[B3LYP-D4/C-PCM with no outer waters] [Pd(C5H7O2)(H2O)2]+ (solvent: water), square planar, singlet, ligand bound by 2 carbonyl O; ligand, in any protonation state: acetylacetonate (remark: a structure keeps a stray imaginary mode): bond length from Pd to the ligand's carbonyl O = 1.966 Å, Pd–OH2 bond length = 2.091 Å